Computed values

Cd5Hg3SSeTe6 (P1, triclinic) by AM05 (remark: doubtful: it includes the strain energy of another functional's geometry) → formation energy per atom -0.34 eV/atom
InSb, (100)-oriented slab, about 12 Å thick, with P for the outermost Sb by GGA-PBEsol → mean NN distance 2.807 Å, distance between the outermost atomic planes 7.906 Å, shortest interatomic distance between a substituted site and the remainder of the film 2.653 Å